Computed values

Crystal  System  Theory  Remark  Result
OH-terminated α-cristobalite SiO2(101) with 4.9 OH nm⁻² as single silanols  reaction O-Si(SiCl3)Cl(OH)* + H2O → O-Si(SiCl3)(OH)2* + HCl (co-reactant's ligand exchange; following O-H* + Si2Cl6 → O-Si(SiCl3)Cl2* + HCl and then O-Si(SiCl3)Cl2* + H2O → O-Si(SiCl3)Cl(OH)* + HCl; the grafted Si is bonded to one O of the surface; SiCl3 = trichlorosilyl), simulation cell of area 1.63 nm²  HSE06-D3(BJ)//r²SCAN+rVV10 with a CCSD(T) cluster correction  r2SCAN+rVV10 missed its lab check on barriers; a higher saddle may lie on the way; a lower path may exist  activation energy from the adsorbed state 1.43 eV; relative energy of the TS (separated reactants = 0) 0.68 eV; back-reaction barrier from the surface-bound products 1.05 eV
Ge(110) with a single hydrogen atom chemisorbed on each first-layer germanium atom  etch step (*Ge)(*GeH)2GeH + HCl(g) → (*GeH)2GeHCl + *GeH (HCl breaking the Ge-Ge back bond), in-plane cell area of 1.36 nm²  HSE06-D3(BJ)//r²SCAN+rVV10  r2SCAN+rVV10 missed its lab check on barriers  activation energy from the adsorbed state 2.05 eV; relative TS energy (separated reactants = 0) 1.87 eV; reverse barrier 1.88 eV; overall activation barrier ΔE‡ (largest uphill difference between any state and a subsequent one) 2.05 eV